* AgInSTe (space group I2₁2₁2₁, #24): r2SCAN meta-GGA enthalpy of formation -0.46 eV atom⁻¹
* Hf₃ZrS₈ (space group P3̄m1, #164): PET-OMat-S+D3(BJ) (machine-learned potential) enthalpy of formation -1.70 eV atom⁻¹
* Heusler ScCu₂Ga (space group Fm3̄m, #225): PET-OMAD-S (machine-learned potential) enthalpy of formation -0.41 eV atom⁻¹
* La₄CuZn (space group P4/mmm, #123): HSE06 hybrid DFT enthalpy of formation -0.16 eV atom⁻¹
* Ca₂Au (space group Cmce, #64): HSE06 hybrid DFT enthalpy of formation -0.45 eV atom⁻¹
* Li₂Al (space group Cmcm, #63): OFR2 enthalpy of formation -0.17 eV atom⁻¹
* CaPtGeSi2 (space group I4mm): mBEEF enthalpy of formation -0.63 eV atom⁻¹
* Be₂CdHgTe₄ (space group I4̄, #82): HSE06 hybrid DFT enthalpy of formation -0.44 eV atom⁻¹
* Nb₃In (space group P4/mmm, #123): MS-B86bl enthalpy of formation -0.06 eV atom⁻¹
* RuRhZnSn (space group F4̄3m, #216): HSE06 hybrid DFT enthalpy of formation -0.49 eV atom⁻¹
* Zr₂Ru₃Si (space group R3̄m, #166): r2SCAN meta-GGA enthalpy of formation -0.63 eV atom⁻¹
* BaMgAu₂In₂ (space group P3̄m1, #164): PET-MAD-S 1.6 (machine-learned potential) enthalpy of formation -0.62 eV atom⁻¹
* Ca₂MgS₃ (space group Immm, #71): MACE-MPA-0 (machine-learned potential) enthalpy of formation -1.88 eV atom⁻¹
* Zn3Cd3SeTe5 (space group P3m1): DFT-LDA enthalpy of formation -0.36 eV atom⁻¹
* LiCuC₂ (space group P4/mmm, #123): DFT (PBEsol) enthalpy of formation 0.40 eV atom⁻¹
* LaWN3 (space group Pm): LAK (remark: doubtful: it includes the strain energy of another functional's geometry) enthalpy of formation -1.17 eV atom⁻¹